{"formula": "α-AlF₃(011̄2) decorated with a single added AlF₃ unit", "case": "reaction Al* + F* + H2O(g) → Al(OH)* + HF(g) at the added Al atom (originally bonded to 5 F), 1.92 nm² supercell", "xc": "rev-vdW-DF2//r²SCAN+rVV10", "remark": "not checked against measurements", "ligand uptake energy (negative = exothermic) [eV]": 0.06}
{"formula": "HfF₄ (1̄11) surface", "case": "reaction Hf(NMe2)* + F* + Ga(NMe2)3(g) → Hf(NMe2)2* + GaF(NMe2)2(g) at a top Hf atom (originally bonded to 6 F), 1.78 nm² supercell", "xc": "rev-vdW-DF2//r²SCAN+rVV10", "remark": "not checked against measurements; a state may be metastable", "ligand uptake energy (negative = exothermic) [eV]": 0.22}
{"formula": "F-terminated m-HfO₂(1̄11) (18.3 F nm⁻²)", "case": "reaction Hf(C2H5)3* + F* + C2H6(g) → Hf(C2H5)4* + HF(g) at a top Hf atom (originally bonded to 6 F; already out on the surface, 6.3 Å from its lattice site), on a reconstructed surface, cell area 1.31 nm²", "xc": "RPBE//r²SCAN+rVV10", "remark": "not checked against measurements; includes a rearrangement of the surface; the surface has many rebuilt forms, and lower ones may exist; the surface is metastable, as it has a lower form", "ligand uptake energy (negative = exothermic) [eV]": 3.46}